{"formula": "I3Pu", "sg": "#176", "xc": "DFT-r2SCAN", "remark": "doubtful", "calculated electronic band gap [eV]": 0.0}
{"formula": "Ag2ScAlO4", "sg": "P2/m", "xc": "DFT-HSE06", "calculated electronic band gap [eV]": 3.0}